Calculated properties

## D03 NiFe3, start: r²SCAN
G0W0 from r2SCAN results
inelastic lifetime τ of 2 eV electrons in the G0W0 approximation: 3.6 fs
single-shot GW inelastic MFP of excited electrons at 2 eV: 0.9 nm
G0W0 hole lifetime at 2 eV: 8.8 fs
hole IMFP at 2 eV (G0W0): 1.6 nm
single-shot GW inelastic MFP of excited electrons at 5 eV: 1.0 nm
G₀W₀ majority-to-minority electron IMFP ratio λ↑/λ↓ at 2 eV: 45.5

## Zn4CdO5 [I-4]
an optimally tuned hybrid with spin-orbit coupling results
calculated bandgap energy: 2.41 eV

## HfMgN2 [R-3m], carriers: holes
PBEsol, with the gap widened to HSE06's results
ion-clamped dielectric constant (Eg increased to the HSE06 value): 7.0
static dielectric constant with the band gap corrected to the HSE06 value: 52.3

## calcium titanium oxide (CaTiO3) [R-3]
r²SCAN results
bulk modulus: 150 GPa
lab value: CaTiO3 (Pnma): bulk modulus = 176 GPa

## silicon monoselenide (SiSe) [P63mc], wavelength: 248
HSE results
248 nm refractive index calculated with the HSE06 hybrid functional: 3.43
HSE06 birefringence at 248 nm: 1.028

## aluminum orthovanadate (AlVO4) [Cmcm], carriers: holes
a thermal average over PBEsol's bands (fitted to HSE06's) results
hole conductivity effective mass (HSE06 bands): 1.957 m_e

## Sn3LaNaTe5 [R3m], temperature: 600, bands: hse06, carriers: electrons, doping: 19
strained cells' stresses (r2SCAN+rVV10) results
longitudinal elastic modulus (AMSET input): 61 GPa

## BNH [Cmcm]
the Bethe-Salpeter equation (on r2SCAN's bands) results
lowest singlet exciton binding energy from the Bethe–Salpeter equation: 1.175 eV
singlet–triplet exchange splitting of the lowest exciton: 142.0 meV
polarization-maximized oscillator strength of the lowest bright excitonic transition: 31.5 per nm³
total oscillator strength density of the lowest-lying bright exciton: 10.50 per nm³
energy of the first non-dark singlet exciton relative to the lowest singlet: 0.000 meV
energy of the first bright exciton relative to the lowest singlet exciton: 0.000 meV